With optB88-vdW//rev-vdW-DF2, we obtain for the reaction Rh(acac)(cod)* → Rh(CH3C(O)CHC(CH2)O)(cod)* + H* on Rh(111) (acac: acetylacetonate, cod: 1,5-cyclooctadiene) (remark: this method puts whole depositions too far uphill) an energy of reaction with all species adsorbed separately of -0.22 eV.
With DFT (r2SCAN), we obtain for Y-substituted InGaZnO4 (R3m, 25% of the Zn sublattice, 3.1×10²¹ cm⁻³) (layered Ga/Zn ordering, periodically repeated neutral impurities, r2SCAN lattice of the pure host crystal, spin-orbit coupling not included) (remark: not checked against measurements) a Fermi level relative to the conduction band minimum of the undoped host at the same electron concentration with a jellium background of 1.997 eV.
With DFT (PBEsol), we obtain for B1-phase Al0.75Sc0.25N with Ge occupying 6.25% of the cation sites and 2.08% of the cation sites vacant for charge compensation (zero external stress, random alloy modelled by one Al32Sc12Ge3N48 SQS) (remark: the same calculation in r2SCAN+rVV10 missed its lab check) an energy referenced to the wurtzite polymorph of 97.9 meV per formula unit.
With DFT (r2SCAN), we obtain for an extra Sb atom in amorphous Si2N2O (charge +3, Fermi level at mid-gap, mean over cells' lowest sites) (remark: not checked against measurements; a learned potential made the glass; the guest binds to a flaw of the glass in some cells) a solution energy referenced to bulk Sb of 6.07 eV and a solution energy with a gas-phase Sb atom as reference of 3.53 eV.
Calculations on an isolated neutral Se–Ir atom pair (lowest state found, impact parameter b = 0, vs. Ecm) with scalar-relativistic LDA (remark: not checked against measurements) yield a r_min(E = 300 eV) of 0.918 angstrom, a r_min(E = 1000 eV) of 0.681 angstrom and a r_min(E = 3000 eV) of 0.504 angstrom.
Calculations on bis(ethylcyclopentadienyl)ruthenium adsorbed on a full inhibitor layer of ethanethiol (bound by EtSH → C2H5S* + ½ H2; 6.3 per nm²) on clean ruthenium (0001) surface (simulation cell cross-section 1.57 nm²) with optB88-vdW//r2SCAN+rVV10 (remark: not checked against measurements) yield a molecular adsorption energy (negative if bound) of -0.87 eV.
With r2SCAN-D4//ωB97X-D3(BJ), we obtain for the polar dissociation of an isolated SeO2Br molecule to SeOBr⁺ and O⁻ by electron impact (remark: not checked against measurements) a minimum energy thermochemically required for the reaction at 0 K of 10.57 eV.
With r2SCAN+rVV10, we obtain for the reaction Sn (second layer) + Si (top layer) → Sn (top layer) + Si (second layer) (direct exchange between the top two layers; the two bonded atoms swap places directly, with no adatom or vacancy to help) on bare Si(001)-(2×1) surface, biaxial strain +3.0% (periodic surface cell, 2.51 nm²) (remark: not checked against measurements) an E_rxn of -0.46 eV and a best-site reaction energy to the product, among the sites sampled of -0.55 eV.
Calculations on a C dangling bond (backed by three Si, a C adatom over a second-layer C) with added H near the interface of SiO2 on the polar faces of 4H-SiC (model 2) (0.4 Å into the amorphous SiO2 from interface 1, the Si face (0001) of 4H-SiC against SiO2) with hybrid DFT (HSE06) (remark: one site in one model; one charge is only metastable; a lower structure may be missing; the defect moves or rebonds away from this site; this method missed its lab check) yield an ε(+1/0) − E_VBM, 4H-SiC of -0.07 eV.
Calculations on Cu substituting for Sc at the Σ11 (113)[1-10] symmetric tilt grain boundary in L12 Al3Sc (1.81 solute atoms per nm²) with PBEsol + Landauer transport (remark: the same calculation in r2SCAN missed its lab check on pure metals' clean boundaries; may not be converged) yield an additional specific resistance due to the solute of -0.16 fΩ m², a specific resistance (resistance × area) of 1.56 fΩ m², an average electron reflection coefficient of 47.2 % and an area-normalised Landauer conductance, G/A of 0.3034 ×10¹⁵ S/m².
Calculations on an antipolar Pbca Hf0.5Zr0.5O2 (001) slab in vacuum (6 cation layers) (Miller indices referred to a 10.0 × 5.2 × 5.1 Å cell, alternating Hf and Zr planes, under -1.5% biaxial strain, clean surfaces) with PBEsol on r2SCAN+rVV10 geometries (remark: not checked against measurements) yield a γ_surf (mean of both faces, relative to the equally strained crystal) of 1.70 J/m², a ΔE vs. unstrained bulk m-phase (P21/c) of 512.1 meV per cation, a ΔE_bulk of the parent crystal at the same strain vs. the strain-free m-phase (P21/c) of 60.8 meV per cation and an absolute difference in E_vac between the top and bottom surfaces of 0.00 eV.
Calculations on (111)-oriented polar orthorhombic Hf0.5Zr0.5O2 (space group Pca2_1) between short-circuited (0001)-oriented ruthenium electrodes (6 cation planes thick, ordered alloy, hcp Ru strained to fit the film, abrupt single-domain model, polarization counted from cubic fluorite, polarized from bottom to top, with one O vacancy just above cation plane 5 from the bottom (by its place in the cubic fluorite), on a site that is threefold in the bulk, one per 45 Å², neutral cell, planes counted from the interface that the polarization points away from) with r2SCAN+rVV10 (remark: not checked against measurements) yield a mean cation Bader charge q_Bader in cation plane 1 of 2.56 e, a mean cation Bader charge q_Bader in cation plane 2 of 2.67 e, a mean cation Bader charge q_Bader in cation plane 3 of 2.67 e, a mean cation Bader charge q_Bader in cation plane 4 of 2.67 e, a mean cation Bader charge q_Bader in cation plane 5 of 2.64 e and a mean cation Bader charge q_Bader in cation plane 6 of 2.41 e.